Simulation summary

HSE06 (partly with r2SCAN force constants) + T-matrix run on zinc-blende GaP [F-43m], Sn on P's site, charge -1 (remark: not checked against measurements; the defect's scattering is probably a little low; a weak resonance can come from the cell's size) finished: resonant phonon-scattering frequency = 2.2 THz
PBEsol (partly with r2SCAN force constants) + T-matrix run on zinc-blende Ge0.5Si0.5, Bi_Si, ordered model, charge +1 (remark: not checked against measurements; from a small supercell, whose images affect the defect strongly; the real, disordered material conducts heat much less well) finished: resonant phonon-scattering frequency = 1.6 THz
r2SCAN + T-matrix run on 4H-SiC [P63mc], Ga on Si's site, 4H polytype, hexagonal (h) Si site, charge -1 (remark: not checked against measurements; the defect's scattering is probably a little low; a weak resonance can come from the cell's size) finished: resonant phonon-scattering frequency = 5.8 THz
HSE06 (partly with r2SCAN force constants) + T-matrix run on beta-Si3N4, Pt_Si, charge -4, Pt relaxed off the site (remark: not checked against measurements; the defect's scattering is probably a little low; a weak resonance can come from the cell's size; this method makes the pure crystal's conductivity far too high) finished: resonant phonon-scattering frequency = 2.3 THz
PBEsol (partly with r2SCAN force constants) + T-matrix run on diamond (C), Fe_i, neutral, 2 unpaired electrons (remark: not checked against measurements; leaves out scattering by the defect's spin or reorientation; from a small supercell, whose images affect the defect strongly) finished: resonant phonon-scattering frequency = 7.2 THz
HSE06 (partly with r2SCAN force constants) + T-matrix run on cubic InP [No. 216], F_i, charge -1 (remark: not checked against measurements; the defect's scattering is probably a little low; a weak resonance can come from the cell's size) finished: resonant phonon-scattering frequency = 3.1 THz
PBEsol (partly with r2SCAN force constants) + T-matrix run on cubic BAs [F-43m], In on B's site, neutral (remark: not checked against measurements; from a small supercell, whose images affect the defect strongly) finished: resonant phonon-scattering frequency = 2.6 THz
HSE06 (partly with r2SCAN force constants) + T-matrix run on ZnInGaO4 [No. 160], Fe_i, ordered model, charge +3, 5 unpaired electrons (remark: not checked against measurements; the defect's scattering is probably a little low; a weak resonance can come from the cell's size; leaves out scattering by the defect's spin or reorientation; the real, disordered material conducts heat much less well) finished: resonant phonon-scattering frequency = 1.8 THz